We ran HLE16 on monoclinic C6H14Se5 [C2] (P = 3 GPa) (remark: doubtful) and found that its hole mass (harmonic mean over directions) is 1.846 m_e. We ran DFT-PBEsol on chalcopyrite MgSiN2 [I-42d] (+1.2% biaxial strain in the (001) plane) (remark: doubtful) and found that its hole mass (harmonic mean over directions) is 1.378 m_e. We ran DFT-PBEsol on rhombohedral lead cadmium selenide Pb3Cd2Se5 [R-3m] and found that its hole mass (harmonic mean over directions) is 0.398 m_e. We ran DFT (LDA) on tetragonal CTe2 [P42/mnm] and found that its hole mass (harmonic mean over directions) is 0.745 m_e. We ran optB86b-vdW on monoclinic TiSi3O8 [P2/m] (+0.5% (001) biaxial strain) and found that its hole mass (harmonic mean over directions) is 1.551 m_e. We ran AK13 on HfO2 [P42/nmc] (-0.8% uniaxial strain along [110]) (remark: doubtful) and found that its hole mass (harmonic mean over directions) is 1.437 m_e. We ran DFT-PBEsol on tetragonal Rb2GeClBr5 [I4mm] ((001) in-plane biaxial strain of +2.4%, no out-of-plane cell relaxation) (remark: doubtful) and found that its hole mass (harmonic mean over directions) is 1.201 m_e. When C7H8Te [P21] is calculated with r²SCAN+D3(BJ), the hole mass (harmonic mean over directions) is 2.367 m_e. When triclinic C6H12N2S4 [P-1] (P = 2 GPa) is calculated with HISS (remark: doubtful), the hole mass (harmonic mean over directions) is 1.489 m_e. We ran SOGGA on trigonal WMo2Se4Te2 [P3m1] (+3.6% strain applied along the [11-20] axis) and found that its hole mass (harmonic mean over directions) is 0.602 m_e. We ran rVV10 on monoclinic bismuth chromium chloride BiCrCl6 [C2] (in the unit cell of BiCrBr6) (remark: doubtful) and found that its hole mass (harmonic mean over directions) is 5.751 m_e. We ran r²SCAN+D3(BJ) on monoclinic AsSb3S3Te3 [Pm] (remark: doubtful: the gap is so narrow that the bands may be inverted) and found that its hole mass (harmonic mean over directions) is 0.189 m_e. When monoclinic Ba2BiSb3O8 [Cm] is calculated with PBEsol+D3 (remark: doubtful), the hole mass (harmonic mean over directions) is 1.608 m_e. We ran GLLB-SC on monoclinic zirconium molybdenum tungsten oxide ZrMoWO8 [Cm] (under uniaxial strain of +1.5% in the [010] direction, other dimensions fixed) (remark: doubtful) and found that its hole mass (harmonic mean over directions) is 2.524 m_e. We ran DFT-r2SCAN on ScNbO4 [C2/c] (remark: doubtful) and found that its hole mass (harmonic mean over directions) is 2.447 m_e. When monoclinic manganese palladium oxide MnPdO4 [C2/m] is calculated with r²SCAN+D3(BJ) (remark: doubtful), the hole mass (harmonic mean over directions) is 2.709 m_e. We ran MS0 on tetragonal CdInGaGeN4 [I-4] and found that its hole mass (harmonic mean over directions) is 0.233 m_e. We ran revTPSS on Pb2Sn3O8 [C2/m] (remark: doubtful) and found that its hole mass (harmonic mean over directions) is 1.125 m_e. We ran DFT-r2SCAN on monoclinic Te2SeSO8 [Cm] and found that its hole mass (harmonic mean over directions) is 3.488 m_e. We ran SOGGA on rhombohedral sodium zinc antimonide Na4ZnSb2 [R-3m] and found that its hole mass (harmonic mean over directions) is 0.533 m_e. We ran DFT-r2SCAN on Cs2CuAuCl2Br4 [I4/mmm] (-3% uniaxial strain along [100], other dimensions held) (remark: doubtful) and found that its hole mass (harmonic mean over directions) is 0.288 m_e. When tetragonal aluminum titanium tantalum oxide AlTiTaO6 [P42nm] is calculated with DFT-PBEsol, the hole mass (harmonic mean over directions) is 1.914 m_e. We ran DFT-r2SCAN on monoclinic beryllium zinc selenide BeZnSe2 [Cm] (+0.8% strain applied along the [010] axis) and found that its hole mass (harmonic mean over directions) is 0.389 m_e, its energy relative to the unstrained cell is 0.371 meV/atom and its uniaxial stress, positive in tension is 0.833 GPa. When monoclinic scandium indium aluminum nitride Sc2In2Al3N7 [Cm] is calculated with GLLB-SC (remark: doubtful), the hole mass (harmonic mean over directions) is 1.219 m_e.